Calculations on the breakup of surface-bound Ru(CO)₄ into adsorbed Ru(CO)₃ and CO fragments on the (0001) face of ruthenium already carrying 7.9 NH per square nanometer (periodic surface cell of 1.02 square nanometres) with harmonic transition-state theory on rev-vdW-DF2 (remark: this method missed its lab check on clean surfaces' barriers; the layer rearranges into a higher form than its reference, and a lower one may exist; may be too fast, as any rise to the separated fragments isn't counted) yield a log10(reaction probability per collision from the gas) at 300 °C, site blocking by the layer ignored of 0.0. Calculations on cleavage of SiH₂Cl₂* into SiH₂Cl* + Cl* on a NiSi₂(111) slab terminated by Si and pre-covered by 7.8 CO per nm² (periodic surface cell of 1.15 square nanometres) with harmonic transition-state theory on RPBE//rev-vdW-DF2 (remark: the layer has a lower arrangement that the search missed; counts from the reactant's rearranged layer; the top may be too high, as its layer is in a higher form than the reactant's; the layer is metastable) yield a log10(reaction probability per collision from the gas) at 300 °C, site blocking by the layer ignored of -13.1.